Computed values

PET-OMat-S (machine-learned potential) gives Ti (11-20) [R-3m] (film 7.2 angstroms in thickness) an E_surf of 1.79 J m⁻². Experiment gives Ti (phase not stated) a mean surface energy of 1.69 J/m² (at the melting point).
r2SCAN predicts that Ag2SnSe2Te (010) [Cmc21] (film 11.3 angstroms in thickness) has an E_surf of 0.21 J m⁻².
r2SCAN gives RuAsSe (100) [P21] (film 11.2 angstroms in thickness) an E_surf of 0.95 J m⁻².
HSE06 predicts that Ru4Rh (10-11) [P-3m1] (film 9.3 angstroms in thickness) (remark: doubtful: it includes the strain energy of another functional's geometry) has an E_surf of 3.31 J m⁻².
r2SCAN predicts that the (100) surface of HfMoGe [Pnma] (13.9 Å film) has an E_surf of 2.84 J m⁻².
PBEsol gives La6CN2 (100) [P-1] (film 10.7 angstroms in thickness) an E_surf of 0.85 J m⁻².
BEEF-vdW predicts that GeTe2 (110) [I-42d] (film 12.4 angstroms in thickness) (remark: doubtful: it includes the strain energy of another functional's geometry) has an E_surf of 0.34 J m⁻².
PBEsol gives Zr2Co2Sn (110) [Cmmm] (film 3.7 angstroms in thickness) an E_surf of 1.95 J m⁻².
r2SCAN gives MnSe2O5 (001) [C2/c] (film 5.1 angstroms in thickness) an E_surf of 0.25 J m⁻².
r2SCAN+SOC gives Zr3Ti2Ag (110) [P4/mmm] (film 6.5 angstroms in thickness) an E_surf of 1.68 J m⁻².
PBEsol gives ordered Hg0.6Zn0.4Te (010) [Imm2] (film 11.2 angstroms in thickness) an E_surf of 0.19 J m⁻².
LDA gives the (100) surface of Rb2MgHF3 [Immm] (10.1 Å film) (remark: doubtful: it includes the strain energy of another functional's geometry) an E_surf of 0.47 J m⁻².
LDA gives the (10-10) surface of AgF [P63/mmc] (13.2 Å film) (remark: doubtful: it includes the strain energy of another functional's geometry) an E_surf of 0.45 J m⁻².
rVV10 gives YPtPdIn (110) [F-43m] (film 11.8 angstroms in thickness) (remark: doubtful: it includes the strain energy of another functional's geometry) an E_surf of 1.17 J m⁻².
PET-OMat-S (machine-learned potential) gives Nb5Te (010) [Cmmm] (film 20.6 angstroms in thickness) an E_surf of 2.52 J m⁻².
r2SCAN+rVV10 gives Cu2Sn3 (0001) [P63/mmc] (film 12.6 angstroms in thickness) (remark: doubtful: it includes the strain energy of another functional's geometry) an E_surf of 0.86 J m⁻².